crystal	symmetry	case	method	remark	result
amorphous SiO<sub>2</sub> surface model (OH coverage = 4.1 nm⁻²)	-	band of the rock of CH3 bonded to Si (the 2nd highest in wavenumber of 3 such; one mode per cell) at the reacting site after the step O-H* + SiMe3Cl → O-SiMe2Cl* + CH4, in-plane cell area of 1.5 nm²	rev-vdW-DF2	such values missed their lab check in r2SCAN+rVV10; one small patch, and a learned potential made the glass; the product may have lower forms	harmonic wavenumber 734 cm-1
H<sub>2</sub> on the Mo/Si-terminated (110) surface of tetragonal MoSi<sub>2</sub>	-	-	detailed balance with unit sticking on r2SCAN+rVV10//rev-vdW-DF2	the same calculation in rev-vdW-DF2 missed its lab check on binding energies	log10 of the desorption rate constant in s⁻¹ (200 °C) 7.7; log10 of the desorption rate constant in s⁻¹ (300 °C) 8.9; log10 of the desorption rate constant in s⁻¹ (400 °C) 9.7
reaction Mo(PhMe)2* → Mo(cyclo[C(CH2)CHCHCHCHCH])(PhMe)* + H* on Mo(110)	-	-	RPBE//rev-vdW-DF2	-	activation barrier from the adsorbed reactant 0.47 eV; energy of the transition state relative to the gas-phase reactant 0.51 eV
amorphous HfO<sub>2</sub> film surface with an areal OH density of 6.7/nm²	-	reaction O-H* + Ru(EtCp)2 → O-Ru(EtCp)* + EtCpH (Ru(EtCp)2 = bis(ethylcyclopentadienyl)ruthenium) at a full inhibitor layer of acetic acid (bound by AcOH + OH* → C2H3O2* + H2O; 6.7 per nm²), less one molecule per cell,, 10 Pa gas pressure, 1.19 nm² cell	transition-state theory on optB88-vdW//r2SCAN+rVV10	not checked against measurements; a surface atom is drawn up, over an unknown barrier; an unconfirmed saddle; one patch of a glass that a learned potential made; other bonds change too; with estimated vibrations	log10 of the net rate per site in s⁻¹, ignoring competing reactions (150 °C) -22.0; log10 of the net rate per site in s⁻¹, ignoring competing reactions (250 °C) -17.2; log10 of the net rate per site in s⁻¹, ignoring competing reactions (350 °C) -14.3
gas-phase dissociative electron attachment e⁻ + NiF(acac) → NiF⁻ + acac	-	acac: acetylacetonato	B2GP-PLYP-D3(BJ)//ωB97X-D3(BJ)	not checked against measurements; a ground state's spin is unsure	thermochemical threshold energy at 0 K 3.06 eV
S at the Σ5 (001) twist grain boundary in fcc Cu	-	one solute atom per 0.64 nm²	RPBE	only its sign in r2SCAN was checked against measurements	Rice-Wang change in the work of separation per solute atom (negative if embrittling) (solute left where the cleavage finds it) -1.48 eV
amorphous InGaZnO<sub>4</sub> with a low mass density of 5.24 g cm⁻³	-	O atom (bonded to 1 In, 1 Ga and 1 Zn; 2.29 Å from the defect) at interstitial H (charge -1; as a hydroxyl; nearest metals Zn at 2.4 Å, In at 2.7 Å, Zn at 2.8 Å, In at 2.9 Å and In at 2.9 Å)	DFT (r2SCAN)	such values missed their lab check; a learned potential made the glass; it may ionize in a larger cell; metals trap two of the electrons, and in HSE06 such forms are almost never as stable as charge +1	quadrupole coupling C_Q of ¹⁷O 5.41 MHz; field-gradient asymmetry η 0.08
Os	P6<sub>3</sub>/mmc, no. 194	unsupported 1.08-nm-thick nanosheet with (0001) faces, made, thickness of 5 atomic planes	RPBE on rescaled r2SCAN geometries	not checked against measurements	excess energy over the bulk crystal (0 K) 0.464 eV/atom; excess energy per nominal surface area (0 K) 2.81 J/m²
H_i in a-In-Ga-O (In:Ga = 3:1)	-	realization no. 1 of the 180-atom cell	DD-PBE0	a learned potential made the glass; not checked against measurements	transition level below conduction band (+1/-1, between each charge's most stable site, counting only the hydride at -1) -0.78 eV; transition level below conduction band (+1/-1, between each charge's most stable site) -0.28 eV
GaN(0001), with OH on three in four of the top Ga atoms and H2O on the rest	-	aniline adsorbed, 1.05 nm² cell	transition-state theory on rev-vdW-DF2//r2SCAN+rVV10	not checked against measurements; the polar slab has an unscreened field; the slab has a lower form	Arrhenius activation energy of molecular desorption (250 °C) 0.57 eV; log10 of the rate constant of molecular desorption in s⁻¹ (150 °C) 10.7; log10 of the rate constant of molecular desorption in s⁻¹ (250 °C) 12.0; log10 of the rate constant of molecular desorption in s⁻¹ (350 °C) 12.9
amorphous gallium-zinc oxide (1:1 Ga:Zn)	-	O atom (neighbours Ga at 1.86 Å (which has 5 O), Ga at 1.94 Å (5 O), Zn at 1.99 Å (5 O), Zn at 2.16 Å (5 O); 2.51 Å from the defect) at interstitial H (charge 0; as H on metal; nearest metals Zn at 1.7 Å, Zn at 2.4 Å, Ga at 2.6 Å, Zn at 2.9 Å and Ga at 3.0 Å)	HSE06 on r2SCAN geometries	a learned potential made the glass; this form is never the stable one in HSE06	net s spin on the atom (in its PAW sphere) 0.005 electrons; net p spin on the atom (in its PAW sphere) 0.081 electrons
zinc-blende CdS	F-43m	Ti on Cd's site	r2SCAN with HSE06 band edges	such peaks were too low in GaN; this method missed its lab check on levels	emission peak if radiative (hole capture at charge +1) 0.71 eV
isolated In adatom on single-layer MoS<sub>2</sub>	-	no chemical reaction with the support	DFT (PBEsol)	the same calculation in r2SCAN+rVV10 missed its lab check	binding energy against the free atom (positive if bound) 1.30 eV
second transition state in the aqueous cleavage of the Si-O bond of Si(OH)3-OH by H2O2 (keeping its O-O bond)	-	3 further explicit waters, etchant at 1 mol/L, associative path; at this point: H transfer	B3LYP-D4/C-PCM	-	Si-O distance (bond to the leaving group) 1.676 Å; magnitude of the imaginary frequency 352 cm-1
clean W(110)	-	ordered monolayer of the amine C8H19N (R-NH2 → RNH2*, R = octyl), grafting density 4.04 molecules/nm², 2 per simulation cell	r2SCAN+rVV10 on rev-vdW-DF2 geometries	this kind of calculation missed its lab check; such changes were mostly too negative	change in work function on coating -2.87 eV
Al-terminated C15 Al2Sc(100) with a flat, clean surface	-	smallest surface unit cell	PBEsol + Boltzmann transport	the same calculation in r2SCAN missed its lab check on pure metals	diffuseness 1 - p of electron scattering (share of drift momentum lost, 0 if specular) 0.362; added resistivity times thickness per surface of a thick film (averaged over current directions) 8.69 μΩ cm nm; added resistivity times thickness per surface of a thick film (current along the less resistive of two perpendicular surface axes) 7.62 μΩ cm nm; added resistivity times thickness per surface of a thick film (current along the more resistive of two perpendicular surface axes) 9.76 μΩ cm nm; diffuseness 1 - p of electron scattering (share of drift momentum lost, 0 if specular) (before relaxation) 0.363; added resistivity times thickness per surface of a thick film (if it were fully diffuse) 24.02 μΩ cm nm